Simulation summary

| Compound | Symmetry | Case | Method | Result |
|---|---|---|---|---|
| intermetallic Co2Pd3Ni | C2/m, #12 | - | DFT-PBEsol | density 10.79 g/cm³; mean distance to the nearest neighbour 2.586 Å; lattice constant a 8.187 Å; lattice constant b 3.737 Å; lattice constant c 5.213 Å; β of the conventional cell 106.9 ° |
| Sr2ZrNbO6 | C2/m | - | DFT-r2SCAN | density 5.594 g/cm³; mean distance to the nearest neighbour 2.138 Å; lattice constant a 9.948 Å; lattice constant b 5.760 Å; lattice constant c 5.793 Å; β of the conventional cell 125.5 ° |
| Cd5S2Se2Te | P1, #1 | Cm chemical order, 47% hetero-pairs | DFT-PBEsol | density 6.809 g/cm³; mean distance to the nearest neighbour 2.693 Å |
| Sn3VSe3Te5 | P3m1 | - | r2SCAN+rVV10 | density 6.394 g/cm³; mean distance to the nearest neighbour 2.860 Å; lattice constant a 3.918 Å; lattice constant c 25.05 Å; mean distance from the Sn site to its 6 nearest neighbours 2.977 Å |
| intermetallic NbW2Al6 | C222, #21 | - | DFT-r2SCAN | density 7.338 g/cm³; mean distance to the nearest neighbour 2.642 Å; lattice constant a 4.887 Å; lattice constant b 8.459 Å; lattice constant c 6.815 Å; mean distance from the Nb site to its 10 nearest neighbours 2.779 Å |
| TiVO4 (titanium vanadium oxide) | Pmn2_1, #31 | - | DFT-PBEsol | density 4.146 g/cm³; mean distance to the nearest neighbour 1.858 Å; lattice constant a 2.885 Å; lattice constant b 9.319 Å; lattice constant c 4.851 Å; mean distance from the Ti site to its 6 nearest neighbours 1.954 Å |
| Nb4Ru2NiAl9 | P4mm | - | DFT-r2SCAN | density 5.979 g/cm³; mean distance to the nearest neighbour 2.701 Å; lattice constant a 3.943 Å; lattice constant c 15.63 Å; mean distance from the Nb site to its 12 nearest neighbours 2.783 Å |
| In2Se3S2 | Cm | - | DFT-HSE06 | density 4.695 g/cm³; mean distance to the nearest neighbour 2.524 Å; lattice constant a 10.41 Å; lattice constant b 6.917 Å; lattice constant c 7.372 Å; β of the conventional cell 135.0 ° |
| MgGeTeO6 | P312, #149 | - | DFT-HSE06 | density 5.487 g/cm³; mean distance to the nearest neighbour 1.925 Å; lattice constant a 4.956 Å; lattice constant c 4.560 Å; mean distance from the Mg site to its 6 nearest neighbours 2.164 Å |
| A15 V3Ir | Pm-3n, #223 | (110) in-plane biaxial strain of +2.4% | DFT-r2SCAN | density 10.31 g/cm³; mean distance to the nearest neighbour 2.456 Å; shortest distance from V to its first shell of neighbours 2.380 Å; longest distance from V to its first shell of neighbours 2.989 Å; strain normal to the (110) plane -1.839 % |
| AgVS2 | P63/mmc | - | DFT-PBEsol | density 5.653 g/cm³; mean distance to the nearest neighbour 2.342 Å; lattice constant a 3.130 Å; lattice constant c 15.44 Å; mean distance from the V site to its 6 nearest neighbours 2.324 Å |
| Zr3Hf2TiGe2P | Ama2, #40 | - | DFT-r2SCAN | density 8.470 g/cm³; mean distance to the nearest neighbour 2.701 Å; lattice constant a 7.507 Å; lattice constant b 12.42 Å; lattice constant c 7.190 Å |